Calculated properties

We ran optB88-vdW//r2SCAN+rVV10 on the reaction [C8H17S]* + Hf(NMe2)4 → NMe2* + [C8H17S]Hf(NMe2)3 (Hf(NMe2)4 = tetrakis(dimethylamido)hafnium) at a full inhibitor layer of 1-octanethiol (bound by OctSH → C8H17S* + ½ H2; 5.7 per nm²), less one molecule per cell, on bare ruthenium(0001) (lateral cell area: 1.57 nm²) (remark: not checked against measurements; from a constrained structure, not a true saddle; the reference layer relaxed to a lower form) and found that its ΔETS (vs. separated reactants) is 4.13 eV and its activation barrier relative to the adsorbed state is 4.97 eV.